Computed values

According to DFT (PBE), Zn4TeSeS2 (No. 115) ((3+3) SL) has a mass per unit volume of 4.761 g cm⁻³, a mean nearest-neighbour distance of 2.436 Å, an a-axis lattice constant of 4.042 Å, a lattice parameter c of 34.08 Å, an average distance from Se to its 4 nearest neighbors of 2.478 Å and an average distance from Te to its 4 nearest neighbors of 2.615 Å.

According to PBE+D3(BJ), Mo2TeSSe2 (R3m) (2 + 2 superlattice) has a mass per unit volume of 7.028 g cm⁻³, a mean nearest-neighbour distance of 2.522 Å, an a-axis lattice constant of 3.303 Å, a lattice parameter c of 76.46 Å, an average distance from S to its 3 nearest neighbors of 2.427 Å and an average distance from Te to its 3 nearest neighbors of 2.699 Å.

At the DFT (PBE) level, In3NPSb (No. 156) shows a mass per unit volume of 5.534 g cm⁻³, a mean nearest-neighbour distance of 2.429 Å, an a-axis lattice constant of 4.103 Å, a lattice parameter c of 10.52 Å and an average distance from Sb to its 4 nearest neighbors of 2.808 Å.

According to DFT (PBEsol), PdNiTe2Se2 (No. 3) ((2+2) SL) has a mass per unit volume of 7.707 g cm⁻³, a mean nearest-neighbour distance of 2.480 Å, an a-axis lattice constant of 4.974 Å, a unit-cell parameter b of 7.526 Å, a lattice parameter c of 6.659 Å and a β (conventional cell) of 91.48 °.